{"formula": "Ti2TaMo2", "sg": "R-3m", "case": "(0001) surface, 9.2 Å film", "xc": "r²SCAN", "surface energy σ [J m⁻²]": 2.48}
{"formula": "Hf2Ta2C3N", "sg": "Pmmm", "case": "neutral C interstitial (C_i), 32-atom cell, from the pure elements", "xc": "r²SCAN", "defect formation energy [eV]": 3.80}